Simulation summary

Crystal & Space group & Case & Method & Remark & Result & observed \\
\hline
CsCdAs & P6$_{3}$/mmc, no. 194 & - & r2SCAN+rVV10 & - & net spin moment 0.00 Bohr magnetons per atom & - \\
GaAsSe & R-3m & - & r2SCAN+rVV10 & - & ΔE$_{f}$ -0.43 eV atom⁻¹ & - \\
GeSiB2As4O13 & P1 & - & HSE06 & without LO-TO splitting & maximum zone-center phonon frequency (no LO-TO splitting) 1379 1/cm & - \\
La$_{3}$Mg & Pm$\bar{3}$m, no. 221 & - & r2SCAN & - & ΔE$_{f}$ -0.04 eV atom⁻¹ & - \\
BAsO$_{3}$ & R3, no. 146 & - & r2SCAN+rVV10 & - & ΔE$_{f}$ -1.86 eV atom⁻¹ & - \\
ZnGa2HfN4 & Pmn21 & - & r2SCAN & - & bulk elastic modulus 175 GPa & - \\
ZrSnSi$_{2}$Se$_{6}$ & P312, no. 149 & - & r2SCAN+rVV10 & - & calculated band-gap energy 1.08 eV & - \\
WAl2 & P6422 & - & r2SCAN & - & net spin moment 0.00 Bohr magnetons per atom & - \\
BiB3O6 & Pca21 & - & HSE06 & - & calculated smallest direct gap 5.46 eV & - \\
Li$_{2}$CuSb & F$\bar{4}$3m, no. 216 & - & r2SCAN & - & atomic volume 15.6 Å3/atom & - \\
AlMo(BO3)2 & R-3 & temperature: 300 & Boltzmann equation in r2SCAN+U & without scattering by spins & Tr(κ$_{ph}$)/3 at 300 K from the phonon Boltzmann equation at the r2SCAN+U level 32.62 W/m·K; lattice thermal conductivity along the least conductive direction at 300 K (r2SCAN+U) 27.1 W/m·K; κ$_{lat}$ anisotropy ratio (max/min) at 300 K from BTE calculations using r2SCAN with a Hubbard U correction 1.31 & - \\
KLiC2 & P4/nmm & - & a learned potential, harmonic, on a structure that the potential relaxed and DFT didn't & - & frequency of the softest zone-centre optic mode with a machine-learning interatomic potential (negative when imaginary) -48 1/cm; highest zone-centre mode wavenumber from an ML force field neglecting LO/TO splitting 1873 1/cm; minimum phonon frequency over cell-doubling q-points with a machine-learned interatomic potential (negative values denote imaginary frequencies) -99 1/cm; imaginary soft-mode frequency from an ML potential (most negative value, 0 if none) -99 1/cm; highest phonon frequency from a machine-learned interatomic potential 1874 1/cm & - \\
ZrSn$_{2}$O$_{6}$ & Pca2$_{1}$, no. 29 & - & r2SCAN & - & bulk elastic modulus 187 GPa & - \\
LiInSe$_{2}$ (LISe) & Fd$\bar{3}$m, no. 227 & - & r2SCAN+rVV10 & - & D$_{calc}$ 5.46 g/cc; formation energy with respect to competing phases 36 meV/atom; E$_{coh}$ 3.41 eV atom⁻¹ & LiInSe2 (orthorhombic, Pna21): density 4.47 g/cm³ \\
Y$_{15}$Bi$_{4}$Mg$_{5}$AsSe$_{15}$ & P4/mmm, no. 123 & wavelength: 555, thickness: 200 & r2SCAN+rVV10, from the optical spectrum & - & ω$_{p}$,intra 4.00 eV & - \\
ZnSi2PN5 & Cm & temperature: 300, grain: 20 & r2SCAN & - & κ$_{L}$,c(300 K) from DFT (r2SCAN) + phonon BTE 40.26 W/m·K & - \\
Co3Mn5O16 & Cm & - & r2SCAN+U & without scattering by spins & κ$_{L}$ along a at 300 K (BTE, r2SCAN+U) 37.58 W/m·K; lattice thermal conductivity along the b axis at 300 K (BTE, r2SCAN+U) 39.76 W/m·K; phonon thermal conductivity in the c direction at 300 K from the BTE with r2SCAN+U force constants 32.71 W/m·K; maximum directional κ$_{L}$ at 300 K from the r2SCAN+U phonon Boltzmann transport equation 39.76 W/m·K; average lattice thermal conductivity of the isotopically pure crystal at 300 K (BTE, r2SCAN+U) 36.72 W/m·K & - \\
YSF (yttrium sulfofluoride) & P6$_{3}$/mmc, no. 194 & - & r2SCAN & - & ΔE$_{f}$ -3.32 eV atom⁻¹ & - \\
MgBeTeS & R3m, no. 160 & temperature: 300 & r2SCAN+rVV10 & - & κ$_{L}$ along the highest-κ direction at 300 K (r2SCAN, BTE) 31.65 W/m·K; mean κ$_{lat}$ at 300 K with no phonon–isotope scattering (r2SCAN phonon BTE) 29.39 W/m·K; relative weight of four-phonon processes in the scattering of heat-conducting phonons at 300 K (r2SCAN Boltzmann transport) 8.0 %; Λ$_{50}$ at 300 K (phonon BTE, r2SCAN) 113.5 nm; a-axis lattice thermal conductivity at 300 K (r2SCAN, phonon BTE) 31.65 W/m·K; κ$_{ph}$(300 K) parallel to b from the Peierls–Boltzmann equation at the r²SCAN level 31.65 W/m·K & - \\
Ac2Te3S2 & Cmcm & start: r²SCAN & G0W0 from r2SCAN & - & G0W0 quasiparticle lifetime of electrons 2 eV above the Fermi level 20.3 fs; single-shot GW inelastic MFP of excited electrons at 2 eV 10.9 nm; quasihole lifetime at 2 eV from one-shot GW 14.4 fs; G0W0 hole inelastic mean free path at 2 eV 7.1 nm; single-shot GW inelastic MFP of excited electrons at 5 eV 1.9 nm & - \\
NiAs-type palladium monotelluride & - & - & r2SCAN & - & D$_{calc}$ 8.94 g/cc; formation energy with respect to competing phases 23 meV/atom; E$_{coh}$ 3.53 eV atom⁻¹; N(E$_{F}$) 0.53 per eV per atom & density 9.18 g/cm³ (kotulskite, nickeline type), cohesive energy 626 kJ/mol (heats of formation) \\
CuAlSi2As4 & I-4 & (110) surface & r2SCAN & may be polar & surface energy γ 0.83 J/m² & - \\
rock salt tantalum(III) nitride & - & - & r2SCAN, for the best-conducting or the mean polarisation & above a zero of ε1 at 4.35 eV that is too damped to count & energy ħω_pl of the lowest plasma resonance (highest-conductivity or mean polarisation) 17.70 eV & - \\
SrCaTa2Nb2O12 & P-3 & - & G0W0 from r2SCAN, before the exciton & - & calculated E$_{g}$ (G0W0, no excitonic correction) 6.24 eV & - \\
BaPbLa$_{2}$Ga$_{2}$O$_{8}$ (10$\bar{1}$) & P2$_{1}$, no. 4 & - & r2SCAN & - & surface energy γ 0.95 J/m² & - \\
Ta$_{2}$B (ditantalum boride) & I4/m, no. 87 & - & r2SCAN & - & D$_{calc}$ 15.20 g/cc; E$_{coh}$ 7.96 eV atom⁻¹; N(E$_{F}$) 0.449 per eV per atom & Ta2B (tetragonal, I4/mcm): density 15.21 g/cm³ (theoretical density) \\
LaSeS & P2$_{1}$/c, no. 14 & - & HSE06 & k-mesh untested & a-axis lattice thermal conductivity at 300 K (BTE, HSE06) 2.07 W/m·K; HSE06 phonon thermal conductivity in the b direction at 300 K from Boltzmann transport theory 2.25 W/m·K; lattice thermal conductivity along the c axis at 300 K (BTE, HSE06) 2.15 W/m·K; average lattice thermal conductivity without isotope scattering at 300 K from the Boltzmann transport equation using HSE06 2.15 W/m·K; largest eigenvalue of the κ$_{l}$ tensor at 300 K (HSE06 + BTE) 2.25 W/m·K & - \\
PtAu2S4 & Fmmm & - & r2SCAN+rVV10 & - & net spin moment 0.00 Bohr magnetons per atom & - \\
CuIn$_{3}$Se$_{5}$ & P1, no. 1 & - & an optimally tuned hybrid with spin-orbit coupling & - & calculated band-gap energy 1.36 eV & CuIn3Se5 (phase not stated): band gap 1.21 eV (ordered vacancy compound, depends on preparation) \\
LiSi$_{3}$B$_{2}$ & Cm, no. 8 & - & r2SCAN & - & D$_{calc}$ 2.46 g/cc; formation energy with respect to competing phases 216 meV/atom; E$_{coh}$ 4.59 eV atom⁻¹; N(E$_{F}$) 0.28 per eV per atom & - \\
GaV(BO$_{3}$)$_{2}$ & R$\bar{3}$, no. 148 & - & HSE06 & - & calculated smallest direct gap 3.60 eV; calculated band gap with SOC 3.54 eV & - \\
Ba2Re2O9 & Pnma & temperature: 300 & r2SCAN & - & relative weight of four-phonon processes in the scattering of heat-conducting phonons at 300 K (r2SCAN Boltzmann transport) 17.0 %; Λ$_{50}$ at 300 K (phonon BTE, r2SCAN) 1.3 nm & - \\